DFT results

K2MnI5 (No. 107) / r2SCAN+U+rVV10 / density of states at the Fermi energy including spin-orbit interaction 0.07 per eV per atom
Mn3SbTe3 (No. 176) / r2SCAN+rVV10 / density of states at the Fermi energy including spin-orbit interaction 0.31 per eV per atom
Sc2Ni2Pt (No. 127) / DFT-r2SCAN / density of states at the Fermi energy including spin-orbit interaction 0.63 per eV per atom / E_coh with spin-orbit coupling 5.16 eV/atom
HfPd5Pt6 (P2/m) / DFT-r2SCAN / density of states at the Fermi energy including spin-orbit interaction 1.13 per eV per atom
Ba4PtAu (No. 123) / DFT-r2SCAN / density of states at the Fermi energy including spin-orbit interaction 0.59 per eV per atom
TaNb12Ir3 (No. 47) / DFT-r2SCAN / density of states at the Fermi energy including spin-orbit interaction 0.72 per eV per atom / E_coh with spin-orbit coupling 6.81 eV/atom
Hf3NiIr2Al3 (P-62m) / DFT-r2SCAN / density of states at the Fermi energy including spin-orbit interaction 0.24 per eV per atom / E_coh with spin-orbit coupling 6.04 eV/atom
Ca2FePt2 (No. 71) / DFT-r2SCAN / density of states at the Fermi energy including spin-orbit interaction 0.44 per eV per atom / E_coh with spin-orbit coupling 4.52 eV/atom
LaY2PuS4 (No. 10) / DFT-r2SCAN / density of states at the Fermi energy including spin-orbit interaction 0.58 per eV per atom
TlMn(PO4)2 (R-3) / r2SCAN+U / density of states at the Fermi energy including spin-orbit interaction 0.26 per eV per atom
Co8Pt3 (No. 12) / DFT-r2SCAN / density of states at the Fermi energy including spin-orbit interaction 0.83 per eV per atom / E_coh with spin-orbit coupling 4.83 eV/atom
PdPt3Ga (No. 63) / DFT-r2SCAN / density of states at the Fermi energy including spin-orbit interaction 0.68 per eV per atom